Simulation summary

gaseous ZnMePh | PBE0-D3(BJ) | Zn-C distance (centre to ligand): 1.921 Å | intrinsic atomic orbital charge on the central Zn: 1.18 e | Bader charge on the central Zn: 0.83 e
Zn(C2H5)2 + HI → Zn(C2H5)I + C2H6 (gas-phase protonolysis) | ωB97X-D3(BJ) | Zn-C distance (reacting bond in the first reactant): 1.96 Å | Zn-C Mayer bond order (reacting bond in the first reactant): 0.97 | Hirshfeld charge on the Zn in the first reactant: 0.48 e | H-I distance (reacting bond in the second reactant): 1.61 Å | H-I Mayer bond order (reacting bond in the second reactant): 0.99
gas-phase protonolysis TS for Zn(C2H5)2 + CH3OH → Zn(C2H5)(CH3O) + C2H6, singlet path | ωB97X-D3(BJ) | Zn-C distance (breaking bond): 2.20 Å | Zn-C Mayer bond order (breaking bond): 0.53 | H-O distance (breaking bond): 1.22 Å | H-O Mayer bond order (breaking bond): 0.42 | Zn-O distance (forming bond): 2.02 Å | Zn-O Mayer bond order (forming bond): 0.41
the transition state of the gas-phase ligand exchange Zn(C2H5)2 + Si2H6 → ZnH(C2H5) + CH3CH2SiH2SiH3, singlet path | ωB97X-D3(BJ) | Zn-C distance (breaking bond): 2.16 Å | Zn-C Mayer bond order (breaking bond): 0.47 | Si-H distance (breaking bond): 1.67 Å | Si-H Mayer bond order (breaking bond): 0.50 | Zn-H distance (forming bond): 1.72 Å | Zn-H Mayer bond order (forming bond): 0.43
gaseous ZnMe(NHMe)⁺, doublet, cation of: methyl(methylamido)zinc | ωB97X-D3(BJ) | Zn-C distance (center to ligand): 1.911 Å | Zn-N distance: 1.966 Å | C-Zn-N angle: 179 degrees
gas-phase protonolysis TS for Zn(CH3)2 + CH3OH → Zn(CH3O)(CH3) + CH4, singlet path | ωB97X-D3(BJ) | Zn-C distance (breaking bond): 2.20 Å | Zn-C Mayer bond order (breaking bond): 0.54 | H-O distance (breaking bond): 1.23 Å | H-O Mayer bond order (breaking bond): 0.39 | Zn-O distance (forming bond): 2.00 Å | Zn-O Mayer bond order (forming bond): 0.42
gaseous ZnEtF, name: ethylfluorozinc | ωB97X-D3(BJ) | Zn-C distance (center to ligand): 1.926 Å | Zn-F distance: 1.761 Å | C-Zn-F angle: 180 degrees
gaseous ZnMe(NCO), name: (isocyanato)(methyl)zinc | ωB97X-D3(BJ) | Zn-C distance (center to ligand): 1.921 Å | Zn-N distance: 1.808 Å | C-Zn-N angle: 180 degrees
gaseous ZnMe(SMe)⁻, doublet, anion of: (methanethiolato)(methyl)zinc | ωB97X-D3(BJ) (remark: the ion is at best metastable) | Zn-C distance (center to ligand): 2.038 Å | Zn-S distance: 2.314 Å | C-Zn-S angle: 118 degrees